[a learned potential] melt-quenched amorphous Si–Sc–O (28.2 at.% Si, 6.2 at.% Sc and 65.6 at.% O): mass density ρ_m = 2.371 g/cc, number density = 67.360 atoms/nm³, mean coordination number (CN) of cations = 4.215